When electron-impact ion-pair formation from gas-phase IrF(CO)3 giving Ir(CO)3⁺ and F⁻ is calculated with ωB97M-V//ωB97X-D3(BJ) (remark: not checked against measurements), the thermochemical threshold energy at 0 K is 8.92 eV. When the gas-phase dissociative ionization e⁻ + Zn(CH2tBu)Cl → Zn(CH2tBu) + Cl⁺ + 2 e⁻ is calculated with r²SCAN-D4//ωB97X-D3(BJ) (remark: not checked against measurements), the thermochemical threshold energy at 0 K is 17.68 eV. We ran CCSD(T)//ωB97X-D3(BJ) on the gas-phase dissociative ionization e⁻ + Pd(OAc) → Pd⁺ + OAc + 2 e⁻ (remark: not checked against measurements) and found that its thermochemical threshold energy at 0 K is 11.25 eV. We ran CCSD(T)//ωB97X-D3(BJ) on the gas-phase dissociative ionization e⁻ + OiPr → iPr + O⁺ + 2 e⁻ (parent molecule: isopropoxyl radical) (remark: not checked against measurements) and found that its thermochemical threshold energy at 0 K is 17.37 eV.